## reaction Ni(tmeda)Cl2* → Ni(tmeda)Cl* + Cl* on Al/Ni-terminated NiAl(110) precovered with 7.3 CH3 per nm², 1.64 nm² cell, tmeda: tetramethylethylenediamine
r²SCAN+rVV10//rev-vdW-DF2 results
remark: the same calculation in rev-vdW-DF2 missed its lab check on clean surfaces' barriers; only an estimate, as no saddle converged; may be bound too weakly, as this method favours another spin
activation barrier relative to the adsorbed reactant: 0.73 eV